crystal & space group & theory & DD-r²SCANH direct–fundamental gap difference E_g,dir − E_g [eV] \\
\hline
rhombohedral K2Sn2O3 & R-3m & DD-r2SCANH with spin-orbit coupling & 0.00 \\
βII-lithium zinc orthosilicate & - & DD-r2SCANH with spin-orbit coupling & 0.04 \\
Li3AsSe4 & I-42m, tetragonal & DD-r2SCANH with spin-orbit coupling & 0.04 \\
K2CuRhCl6 & P4/mnc, tetragonal & DD-r2SCANH with spin-orbit coupling & 0.44 \\